[transition-state theory on rev-vdW-DF2//r2SCAN+rVV10] (2×1)-reconstructed Si(100) carrying one Cl on every dimer atom, etch step (*Si)SiCl3 + Cl(g) → *Si• + SiCl4(g) (Cl• breaking the last Si-Si back bond; once the site has reacted with 2 Cl2; Ge in place of one of the site's Si neighbours), A = 1.18 nm² per surface cell (remark: r2SCAN+rVV10 missed its lab check on barriers; a lower path may exist; includes the strain of a crowded layer; semilocal DFT tends to lower or remove radicals' barriers): base-10 logarithm of the forward rate constant in s⁻¹ at 25 °C, with the adsorbed state as the initial state = 6.5, base-10 logarithm of the forward rate constant in s⁻¹ at 250 °C, with the adsorbed state as the initial state = 9.1, base-10 logarithm of the forward rate constant in s⁻¹ at 600 °C, with the adsorbed state as the initial state = 10.4
[DFT-LDA] w-ZnO:Mg with Mg at 75% of cation sites, cell and ions relaxed to zero stress, one Mg₃₆Zn₁₂O₄₈ SQS cell, single ferroelectric domain (remark: the same calculation in r2SCAN+rVV10 missed its lab check): 33 component of the piezoelectric strain tensor d = 27.5 pm/V, 31 component of the piezoelectric strain tensor d = -11.3 pm/V, 15 component of the piezoelectric strain tensor d = -8.5 pm/V, effective d33,f of a film clamped by its substrate, along c = 11.64 pm/V
[r2SCAN meta-GGA] amorphous In-Ga oxide (In:Ga = 1:5), 60 Ga atoms, defect-free, quenched sample 1 (remark: not checked against measurements; a learned potential made the glass): initial-state Ga 1s core-level shift (CLS) from the mean binding energy of all Ga sites, averaged over the 31 with 4 O nearest neighbours = 0.05 eV, initial-state Ga 1s core-level shift (CLS) from the mean binding energy of all Ga sites, averaged over the 25 with 5 O nearest neighbours = 0.00 eV, initial-state Ga 1s core-level shift (CLS) from the mean binding energy of all Ga sites, averaged over the 4 with 6 O nearest neighbours = -0.40 eV
[rev-vdW-DF2//r2SCAN+rVV10] initially bare Si0.5Ge0.5(100), with buckled dimers (p(2×2)), after adsorbing 1.6 HF per nm², 1.23 nm² cell (remark: one random arrangement of the alloy; r2SCAN+rVV10 missed its lab check on level shifts): ΔE_vac vs. the unmodified surface (referenced to the potential deep in the slab) = 0.38 eV
[r2SCAN meta-GGA] monoclinic HfO₂ in P2₁/c, Nb substitutional on Hf (NbHf), total spin moment of 0 μB in the +1 charge state and 1 μB in the 0 charge state (remark: such energies were too low in their lab check): Eem^vert (e⁻ capture, initial q = +1) = 0.61 eV, vertical photoionisation energy for electron release from charge state 0 = 2.29 eV
[HISS] Si dangling bond (backed by two Si and one O) with added OH near the interface of HfO2 on Si(001), 0.6 Å inside the Si from interface 2, where its bottom (001) surface meets HfO₂ (remark: one site in one model; the site was built around H, so may be tight; a lower structure may be missing; not checked against measurements): binding energy of OH at the defect relative to a free OH radical (positive if bound), same charge 0 before and after = 5.34 eV, binding energy (positive if bound) relative to a free OH radical (Fermi level at the VBM of Si) = 4.88 eV, binding energy (positive if bound) relative to a free OH radical (Fermi level at mid-gap of Si) = 5.34 eV, binding energy (positive if bound) relative to a free OH radical (Fermi level at the CBM of Si) = 5.27 eV
[PBEsol (partly with r2SCAN force constants) + T-matrix and Boltzmann transport] diamond (C), O in an interstitial position (Oᵢ), zero net charge (remark: the same calculation in r2SCAN missed its lab check; from a small supercell, whose images affect the defect strongly): number density of defects degrading the 300 K lattice thermal conductivity by 10% = 4.7e+18 cm⁻³, number density of defects degrading the 300 K lattice thermal conductivity by 50% = 6.7e+19 cm⁻³
[HISS] V_N near the Al₂O₃/Al₀.₂₅Ga₀.₇₅N(0001) interface, Al₂O₃ on Ga-face Al₀.₂₅Ga₀.₇₅N(0001), interface 1, 1.5 Å deep in the Al₀.₂₅Ga₀.₇₅N, 1 Al + 3 Ga neighbours (remark: one site in one model; the defect moves or rebonds away from this site; the same calculation in HSE06 missed its lab check): (+1/-1) charge transition level above the VBM of Al₀.₂₅Ga₀.₇₅N = 4.33 eV